Task: estimate the RPBE//r2SCAN+rVV10 result for the etch step (*Si)GeHF2 + H2O(g) → *SiH + GeHF2(OH)(g) (H2O breaking the last Ge-Si back bond) on H-terminated Si(111) with one H per top-layer Si atom (1.15 nm² cell) (remark: r2SCAN+rVV10 missed its lab check on barriers).
Answer: activation energy Ea, referenced to the adsorbed state 1.82 eV, relative energy of the transition state, with the separated reactants as zero 1.95 eV, reverse barrier from the adsorbed products 1.84 eV and overall activation energy with desorption included, taken as the largest climb from any state to a later one 1.95 eV

Q: What does r2SCAN+rVV10 give for the reaction Ru(chd)(CO)2* + H2 → Ru(chd)(CO)(H2)* + CO on methylated amorphous SiO2 (a model of SiOCH), with 2.8 Si-CH3 and 1.4 OH per nm², carrying the product of Ru(chd)(CO)3 → Ru(chd)(CO)2* + CO (1.45 nm² cell) (remark: not checked against measurements; an approximate top, which may be no true saddle; an unconfirmed saddle; one patch of a glass that a learned potential made; the slab may have a lower form)?
A: The activation energy Ea referenced to the adsorbed state is 1.41 eV and the transition-state level, with the zero of energy at the separated reactants is 1.33 eV.